Simulation summary

We ran r2SCAN meta-GGA on an O atom (neighbours Ga at 1.88 Å (which has 4 O), Ga at 1.95 Å (5 O), Ga at 1.95 Å (4 O); 3.85 Å from the defect) at an O vacancy (charge 0; the missing O was bonded to 2 Ga and 1 Zn; nearest metals Ga at 1.5 Å, Ga at 1.6 Å, Zn at 2.7 Å, Ga at 3.0 Å and Ga at 3.5 Å) in amorphous In-Ga-Zn oxide (In:Ga:Zn = 1:4:1) (remark: such values missed their lab check; a learned potential made the glass) and found that its ¹⁷O NMR quadrupolar coupling parameter C_Q is 5.59 MHz and its EFG asymmetry parameter η is 0.36.
When tin substituting for tungsten next to one hydrogen adatom in free-standing monolayer 2H-WSe2 is calculated with HSE06 hybrid DFT (remark: the same atoms are lower as another defect; such sites, shapes and spins missed their lab check), the shortest Sn–Se interatomic distance at charge -1 is 2.57 Å, the Q_B(Sn) at q = -1 is 1.22 e, the shortest H–Se interatomic distance at charge -1 is 1.48 Å, the out-of-plane height of H above the monolayer's outer atomic plane in the -1 charge state is 1.17 Å and the Q_B(H) at q = -1 is -0.09 e.
We ran ωB97M-V//ωB97X-D3(BJ) on gas-phase ligand exchange between SiF2(CH2CH3)2 and Zn(C2H5)2 to form SiF(CH2CH3)3 and Zn(C2H5)F (remark: not checked against measurements) and found that its reaction enthalpy ΔH_r (298 K) is 38.9 kJ/mol, its free enthalpy of reaction Δ_rG at 100 °C and 1 bar is 42.8 kJ/mol, its free enthalpy of reaction Δ_rG at 200 °C and 1 bar is 43.6 kJ/mol, its free enthalpy of reaction Δ_rG at 300 °C and 1 bar is 44.5 kJ/mol and its free enthalpy of reaction Δ_rG at 400 °C and 1 bar is 45.3 kJ/mol.
We ran r2SCAN + T-matrix on substitutional yttrium on the hafnium site (Y_{Hf}) in m-hafnium(IV) oxide (charge -1) (remark: not checked against measurements; the defect's scattering is probably a little low; a charged defect's resonance can depend on the cell's size; the host's anharmonic force constants fit less well than usual) and found that its first (lowest) phonon-scattering resonance frequency, from phase shifts, whether sharp or broad is 8.0 THz.
When the reaction Ni(CH2CHCH2)2* → Ni(CH2CHCH2)* + CH2CHCH2* on Ni/Si-terminated NiSi(111) precovered with 5.2 CH3 per nm² (1.16 nm² cell) is calculated with r2SCAN+rVV10//rev-vdW-DF2 (remark: the same calculation in rev-vdW-DF2 missed its lab check on clean surfaces' barriers; the saddle has no imaginary mode on a rigid slab; the surface itself rearranges; the layer rearranges into a higher form than its reference, and a lower one may exist; getting through the layer probably has a higher barrier; the saddle is mainly another motion than the bond's breaking; it binds differently on the clean surface), the transition-state energy relative to that on the clean surface, both referenced to the gas phase is 2.59 eV.
When an O atom (neighbours Ga at 1.83 Å (which has 4 O), In at 2.10 Å (5 O), In at 2.16 Å (5 O)) in amorphous indium gallium zinc oxide with an atomic ratio of In:Ga:Zn = 1:2:1 (defect-free, quenched sample 7, 1 eV broadening, energy scale calibrated to ZnO's measured peak) is calculated with r2SCAN with half a core hole (remark: such values missed their lab check; a learned potential made the glass), the rising-edge energy at 0.25 Mb in the O K-edge absorption spectrum is 532.04 eV, the center of gravity of the O K-edge absorption from 528 to 548 eV is 538.84 eV, the O K-edge XAS peak position (1st of 4 peaks) is 534.2 eV, the energy of the 2nd of 4 maxima in the oxygen K-edge X-ray absorption spectrum is 536.1 eV, the position of the 3rd of 4 oxygen K-edge X-ray absorption peaks is 537.5 eV and the energy of the 4th of 4 peaks in the oxygen K-edge X-ray absorption spectrum is 545.5 eV.
When the first transition state in the aqueous cleavage of the W-N bond of WO2(OH)-NHWO2OH (a cluster model of the oxidised surface of a nitride of W) by HO2⁻ (keeping its O-O bond) (3 further explicit waters, etchant at 1 mol/L, a path on which the metal first binds the new group; at this point: W-O forms) is calculated with B3LYP-D4/C-PCM, the distance between the central W and the leaving N is 2.045 Å, the imaginary frequency magnitude is 59 cm⁻¹, the bond-forming W–O distance is 2.977 Å and the angle between the forming bond and the leaving-group bond is 70 degrees.
We ran rev-vdW-DF2 on the band of the Si-Cl stretch of Cl bonded to Ir and Si (mixed with the bend of IrH bonded to 9 Ir and Si; symmetric Ir-Si stretch of SiH bonded to Cl and two Ir; the lower in wavenumber of 2 such; one mode per cell) at the reacting site before the step SiH2Cl* → SiH2* + Cl* (earlier: SiH2Cl2 dissociates at its bond to Cl) on clean Ir(111) surface (1.0 nm² cell) (remark: such values missed their lab check in r2SCAN+rVV10; one H had left the Si atom beforehand, which the equation doesn't show) and found that its vibrational frequency in the harmonic approximation is 373 cm⁻¹.